[transition-state theory on optB88-vdW//r2SCAN+rVV10] amorphous SiO2 with 4.1 OH per 100 Å² of surface, reaction O-[C3H9Si]* + MoCp2H2 → O-MoH(C5H5)2* + [C3H9Si]H (MoCp2H2 = bis(cyclopentadienyl)dihydridomolybdenum) at a full inhibitor layer of (dimethylamino)trimethylsilane (bound by SiMe3(NMe2) + H* → SiC3H9* + C2H7N; 2.8 per nm²), less one molecule per cell,, 10 Pa gas pressure, 1.45 nm² cell (remark: not checked against measurements; from a constrained structure, not a true saddle; one patch of a glass that a learned potential made; the slab has a lower form; with estimated vibrations): lg(r_net / s⁻¹) per site, competing pathways excluded, T = 150 °C = -27.7, lg(r_net / s⁻¹) per site, competing pathways excluded, T = 250 °C = -22.5, lg(r_net / s⁻¹) per site, competing pathways excluded, T = 350 °C = -18.9
[r2SCAN meta-GGA] Al on Mo's site in a stack of monoclinic HfO2(010) between Mo(110) electrodes, electrode surface layer at interface 1, local coordination 10×Mo + 1×O, areal concentration 9.4×10¹³ cm⁻² (remark: one site in one model; only its sign was checked against measurements): ΔSBH for electrons (positive = increase in effective work function) = 0.01 eV
[r2SCAN + Landauer transport] contact between the (111) face of face-centered cubic rhodium and the (001) face of CoSi in the B20 structure, sequence from the lowest layer up, 15:5 near-coincidence of surface cells, strains within 1.6%, 3° rotation between one crystal's close-packed rows and the next's (remark: this method missed its lab check on sharp joins of pure metals; an idealized interface; sensitive to the cell, as the crystal has few channels): specific resistance = 22.5 fΩ m², average electron reflection coefficient, incident from the bottom Rh = 98.5 %, R̄ for electrons incident from the upper CoSi = 47.9 %, specific Landauer conductance (per unit area) = 0.03256 ×10¹⁵ S/m²
[DFT (PBEsol)] Mo_5 cluster on bare TaN(100) with a distorted cubic structure of the substrate (remark: a soft, vacancy-free slab, unlike the real crystal; the same calculation in r2SCAN+rVV10 missed its lab check; reactions weren't searched for, so a lower one may exist): ΔE (surface-bond-breaking vs lowest-energy intact configuration) = -0.32 eV
[LAK on r2SCAN geometries] InGaZnO4 (amorphous, quench rate = 3 K/ps), Zn atom (bonded to 4 O; to 5 O without the defect; 2.53 Å from the defect) at an O vacancy holding two H (charge +2; as one H on metal and a hydroxyl; the missing O was bonded to 1 In, 1 Ga and 1 Zn; nearest metals In at 2.0 Å, Ga at 2.0 Å, Zn at 2.5 Å, Zn at 2.9 Å and Ga at 2.9 Å) (remark: such values missed their lab check; a learned potential made the glass): ⁶⁷Zn NMR quadrupolar coupling parameter C_Q = 17.2 MHz
[rev-vdW-DF2] N2H4 on Cp-precovered Ru(0001) (1.9 Cp/nm²), cell cross-section 1.59 nm^2 (remark: this method missed its lab check on clean surfaces): adsorbate binding energy (negative = attractive) = -1.29 eV
[r2SCAN+rVV10] bare W(110), tricarbonyl(trimethylenemethane)ruthenium adsorbed on a full inhibitor layer of butanal (bound by butanal → C4H7O* + ½ H2; 4.0 per nm²), less one molecule per cell,, 1.48 nm² cell (remark: not checked against measurements; it binds more strongly between the inhibitors): energy of molecular adsorption, with negative values meaning bound = -0.91 eV
[PBEsol (partly with r2SCAN force constants) + T-matrix and Boltzmann transport] cubic diamond (carbon), Mo in an interstitial position (Mo_i), with 1 × 10²⁰ cm⁻³ of charge-neutral defects (remark: the same calculation in r2SCAN missed its lab check; from a small supercell, whose images affect the defect strongly): mode-averaged phonon-defect scattering rate at ν = 4 THz = 6.1 ns⁻¹, mode-averaged phonon-defect scattering rate at ν = 6 THz = 180 ns⁻¹, mode-averaged phonon-defect scattering rate at ν = 8 THz = 550 ns⁻¹, mode-averaged phonon-defect scattering rate at ν = 12 THz = 94 ns⁻¹, mode-averaged phonon-defect scattering rate at ν = 16 THz = 180 ns⁻¹, mode-averaged phonon-defect scattering rate at ν = 24 THz = 160 ns⁻¹
[r2SCAN meta-GGA] S substituting for Si at the coincidence interface of tetragonal MoSi2(110) with bcc Ta(110), most stable site, one solute atom per 1.06 nm², matched at 3:7 surface cells, rotated by 24.7°, Ta strained by 1.4% and -3.1% (remark: an idealized interface, with no sites tried inside the Ta): solute-to-nearest-Mo distance for the S solute = 2.51 Å, solute-to-nearest-Ta distance for the S solute = 2.53 Å, solute-to-nearest-Si distance for the S solute = 2.54 Å, Bader charge of the sulfur solute = -1.06 e, V_Vor(S solute) = 14.0 Å³
[r2SCAN+rVV10//rev-vdW-DF2] the reaction SiBrI* → SiBr* + I* on Si-terminated NbSi2(10-12) (remark: not checked against measurements): reaction energy with each species adsorbed separately = -1.12 eV
[r2SCAN meta-GGA] F at the Σ5 (310)[001] symmetric tilt grain boundary in fcc Rh, one solute atom per 0.91 nm² (remark: not checked against measurements): solute energy at the most stable free-surface site on either side of the fracture, relative to substitutional solution in bulk Rh (negative = segregates) = -4.18 eV
[r2SCAN meta-GGA] amorphous mixed oxide of indium, gallium and zinc in the atomic proportions 4:2:3, O atom (bonded to 1 In and 2 Ga; 2.71 Å from the defect) at an O vacancy holding one H (charge -1; as H on metal; the missing O was bonded to 1 In, 1 Ga and 1 Zn; nearest metals Zn at 1.8 Å, In at 1.8 Å, In at 2.8 Å, In at 2.9 Å and Ga at 3.1 Å) (remark: not checked against measurements; a learned potential made the glass; metals trap two of the electrons, and in HSE06 such forms are almost never as stable as charge +1; without the cell's charged background, about 0.2 eV higher per unit of positive charge; with the core hole its sign may differ): ΔE_B(O 1s, initial state) with respect to the pristine-film O average = -0.23 eV, initial-state contribution to the O 1s binding energy shift, referenced to the same atom with no defect present = -0.33 eV
[rev-vdW-DF2] Co/Si-terminated CoSi(100) with adsorbed SiCl (remark: this method missed its lab check): reaction energy to form it from the gases SiH4, HCl and H2 = -1.51 eV
[RPBE//r2SCAN+rVV10] otherwise bare Ge(001)-(2×1) strained −3.0% in plane, reaction H* + H* → H2(g) (recombinative desorption) at the two atoms of one dimer (Ge-H and Ge-H), periodic surface cell, 2.41 nm² (remark: r2SCAN+rVV10 missed its lab check on barriers; a higher saddle may lie on the way; other bonds change too; the surface rearranged as it relaxed): barrier height = 1.73 eV, backward barrier from the adsorbed products = 1.07 eV
[PBEsol on r2SCAN+rVV10 geometries] w-AlN(0001) capacitor (Pt(110) electrodes, shorted, V = 0), thickness = 8 cation planes, misfit strain applied to the fcc Pt electrodes, abrupt interfaces and a single domain assumed (remark: the same calculation in r2SCAN+rVV10 missed its lab check; an electrode reconstructed; includes any change in the interface's bonding): electron barrier with polarization pointing away from the electrode minus that with it pointing toward the electrode = 0.14 eV
[B2GP-PLYP-D3(BJ)//ωB97X-D3(BJ)] gas-phase DEA reaction e⁻ + InF → In⁻ + F (remark: not checked against measurements; an atom's spin-orbit lowering may be too small): thermodynamic threshold (T = 0 K) = 5.12 eV
[transition-state theory on ωB97M(2)//PBE0-D3(BJ)] gas-phase reaction SnCp2 + H2O → SnCp(OH) + CpH (remark: not checked against measurements; the barrier from the reactants' complex may be much higher): log10(k′/s⁻¹), with k′ the pseudo-first-order rate constant at 100 Pa co-reactant and 200 °C = -3.2, log10(k′/s⁻¹), with k′ the pseudo-first-order rate constant at 100 Pa co-reactant and 300 °C = -2.1, log10(k′/s⁻¹), with k′ the pseudo-first-order rate constant at 100 Pa co-reactant and 400 °C = -1.4
[PBE0-D3(BJ) on r2SCAN+rVV10 geometries] glassy AlN, reaction Al-N + NH3 → Al-NH2 + H-N of one molecule with one Al-N bond, a single bond of length 1.86 Å selected for low TS energy, target Al bound to 4 N, departing N bound to 4 Al at 86°, 107° and 162° from the bond (remark: the same calculation in r2SCAN+rVV10 missed its lab check on reaction energies; a learned potential made the glass; other bonds change too; the search is unsure in glasses with a metal; the attacked bond doesn't fully break): net reaction energy E_rxn (reference: molecule in vacuum and empty glass matrix, negative values favorable) = -0.50 eV
[ωB97M-V/SMD//B3LYP-D4 with no outer waters] aqueous species MoF(OH)3(H2O)2⁻, oct., spin mult. 4: Wiberg bond index (WBI) between Mo and F = 0.47, smallest WBI between Mo and coordinated OH⁻ = 0.48, largest Wiberg index between molybdenum and any coordinated OH⁻ = 0.57, lowest Mo–O(H2O) WBI = 0.24, maximum molybdenum–water bond order (Wiberg) = 0.26
[rev-vdW-DF2] scission of C2H4* into CH2CH* and H* on the (011) face of IrSi terminated by Si (axes b < a < c) (remark: this method missed its lab check): activation barrier relative to the adsorbed reactant = 0.71 eV, transition-state energy relative to the gas-phase reactant = -0.45 eV
[r2SCAN meta-GGA] wurtzite ZnO in P63mc, Cu on Zn's site next to interstitial H, charge +1, Cs symmetry, atom: the defect's H, with 1 O and 1 Cu as neighbours: Einstein frequency along the stiffest axis (all other atoms fixed) = 3444 cm^-1, single-atom vibrational frequency along the axis of intermediate stiffness with all other atoms frozen = 654 cm^-1, lowest vibrational wavenumber from the single-atom partial Hessian (all other atoms frozen) = 633 cm^-1
[DFT-LDA] La,Ga-codoped polar orthorhombic (Pca2_1) Hf0.5Zr0.5O2 with La on 3.12% and Ga on 3.12% of the cation sites and compensating vacancies on 1.56% of the O sites, zero external stress, random alloy modelled by one Hf15Zr15LaGaO63 SQS (remark: not checked against measurements): lattice parameter a = 5.200 Å, unit-cell edge b = 4.988 Å, c lattice parameter = 5.034 Å
[rev-vdW-DF2] Al(CH3)Br2 adsorbed on Al-terminated Al3Ta(110) (remark: this method missed its lab check): adsorbate binding energy (negative = attractive) = -2.09 eV, formation energy w.r.t. Al(s) + HBr(g) + CH4(g) + H2(g) = -3.60 eV
[LAK on r2SCAN geometries] non-crystalline In2O3, O atom (bonded to 3 In; 3.10 Å from the defect) at an O vacancy (charge +2; the missing O was bonded to 4 In; nearest metals In at 2.1 Å, In at 2.2 Å, In at 2.3 Å, In at 2.7 Å and In at 3.5 Å) (remark: such values missed their lab check; a learned potential made the glass; the structure isn't a minimum in HSE06; includes a lasting rearrangement of the glass): ¹⁷O quadrupolar coupling constant C_Q = 4.66 MHz
[PW6B95-D3(BJ)//ωB97X-D3(BJ)] oxidative addition Co(CO)3(g) + SiH2Cl2(g) → Co(SiH2Cl)Cl(CO)3(g) (remark: the same calculation in ωB97M-V missed its lab check on activation energies): ΔH‡(298 K) relative to separated reactants on the doublet surface = 3.7 kJ/mol
[optB88-vdW//r2SCAN+rVV10] amorphous Al2O3 with 7.2 OH per 100 Å² of surface, reaction CoCp(CO)2 → Co(C5H5)(CO)* + CO (CoCp(CO)2 = dicarbonyl(cyclopentadienyl)cobalt), simulation cell cross-section 1.11 nm² (remark: not checked against measurements; one patch of a glass that a learned potential made; the slab has a lower form): adsorbed-product state energy with respect to the isolated reactants = 0.34 eV, reaction energy from the separated reactants to the separated products = 0.63 eV, gaseous product desorption energy = 0.28 eV
[r2SCAN meta-GGA] amorphous Ga2O3, O atom (bonded to 3 Ga; 3.75 Å from the defect) at an O vacancy holding two H (charge 0; as two H on metals; the missing O was bonded to 3 Ga; nearest metals Ga at 1.7 Å, Ga at 1.9 Å, Ga at 2.1 Å, Ga at 2.9 Å and Ga at 3.2 Å) (remark: such values missed their lab check; a learned potential made the glass): ¹⁷O quadrupolar coupling constant C_Q = 7.39 MHz, asymmetry parameter of the nuclear quadrupole interaction = 0.33
[DFT (PBEsol)] monoclinic zirconium(IV) oxide, H on the O site (H_O), +1 charged defect at the triply coordinated oxygen position: nearest-neighbor H–Zr distance = 2.12 Å, spring constant for stretching between hydrogen and the closest zirconium atom = 1.7 eV/Å², d(H–Zr) for the 2nd closest Zr atom = 2.18 Å, radial H–Zr force constant k_r (2nd closest neighbouring Zr atom) = 0.4 eV/Å², H–Zr distance (3rd nearest Zr atom) = 2.19 Å, H–Zr stretching force constant for the 3rd nearest Zr atom = 0.6 eV/Å²
[r2SCAN + T-matrix and Boltzmann transport] indium monoarsenide, Ca on the In site (Ca_In), q = -1, no scattering by free electrons or holes (remark: this method missed its lab check on dopants that give free carriers; the defect's scattering is probably a little low; the host's gap nearly or wholly closes in this functional): defect density required to reduce the lattice thermal conductivity by 10% at 300 K = 3.9e+18 per cm³, defect density required to reduce the lattice thermal conductivity by 50% at 300 K = 8.2e+19 per cm³
[r2SCAN+rVV10//rev-vdW-DF2] Al/Co-terminated CoAl(110) with adsorbed CH3F (remark: the same calculation in rev-vdW-DF2 missed its lab check; the slab's lower magnetic state isn't used): adsorbate binding energy (negative = attractive) = -0.24 eV, reaction energy to form it from the gases CH4, HF and H2 = 0.96 eV
[LC-ωPBE-D3(BJ)/SMD//B3LYP-D4] H3PO4-induced rupture of the Zn–O bond of Zn(OH)(H2O)2–OSn(OH)3 in aqueous medium (cluster representing an oxide of In, Ga, Zn or Sn, like IGZO or ITO), 3 added explicit waters, c(etchant) = 1 mol/L, via initial addition of the new group to the metal (remark: this method missed its lab check; includes the metal's uptake of water; the metal may hold too few waters; forms with a further bridge, which can be much lower, were left out): ΔG_RC relative to isolated reactants (T = 25 °C) = -116.4 kJ/mol, first transition-state free energy referenced to the reactants at infinite separation (zinc–oxygen bond formation, 25 °C) = -105.1 kJ/mol, relative free energy of the pre-cleavage intermediate carrying a new non-aqua ligand on the metal (25 °C, sum of isolated reactants set to zero) = -114.9 kJ/mol, free energy of the second transition state (Zn–O bond breaking) relative to the isolated reactants at 25 °C = -105.5 kJ/mol, ΔG_PC relative to isolated reactants (T = 25 °C) = -113.0 kJ/mol
[r2SCAN meta-GGA] interstitial In in organosilicate glass (SiCOH) where methyl groups number one-third of the Si atoms, defect charge +2, energetically preferred site of each cell, arithmetic mean over cells (remark: the glass is a bond-switching model): q_Bader(In) = 1.47 e, N↑ − N↓ = 1 μB